Calculated properties

Calculations on an As substitutional on O in baddeleyite-type HfO₂ (charge 0, spin 1/2, on the O site with 3 Hf at a mean 2.08 Å, about C1 symmetry, nucleus: O with 4 Hf at 2.13 to 2.33 Å, 2.98 Å from the atom with the most spin) with hybrid DFT (HSE06) (remark: this charge is never the stable one) yield a p-orbital spin population in the atom's PAW sphere of 0.016 electrons. With hybrid DFT (HSE06), we obtain for a N substitutional on O adjacent to a Sn substitutional on Si in alpha-quartz SiO₂ (charge 0, spin 1/2, about C1 symmetry, nucleus: O with 1 Si at 1.60 Å and 1 Sn at 1.92 Å, 3.12 Å from the atom with the most spin) a p-orbital spin population in the atom's PAW sphere of 0.008 electrons. Calculations on Ge on Si's site next to interstitial O in β-Si3N4 (P63/m) (charge -1, spin 1/2, about C1 symmetry, nucleus: N with 3 Si at 1.74 to 1.75 Å, 2.54 Å from the atom with the most spin) with hybrid DFT (HSE06) (remark: this charge is never the stable one) yield a p-orbital spin population in the atom's PAW sphere of 0.037 electrons.